Calculated properties

a-InGaZnO$_4$ obtained at a quenching rate of 270 K ps⁻¹, In atom (bonded to 6 O at 2.09 to 2.38 Å), defect-free, quenched sample 6 by LAK on r2SCAN geometries (remark: such values missed their lab check, which had only other elements; a learned potential made the glass) => ¹¹⁵In nuclear quadrupole coupling constant (C_Q) 187 MHz
gaseous MoF2(NH2), name: amidodifluoromolybdenum by ωB97X-D3(BJ) => Hirshfeld charge on Mo 0.73 e, per-atom F Hirshfeld charge -0.30 e, net charge on the amido ligand from Hirshfeld population analysis -0.12 e, spin population (Hirshfeld) of the molybdenum atom 2.75, Hirshfeld spin population ρ$_{spin}$ of each F 0.09, Hirshfeld spin density on the amido ligand 0.07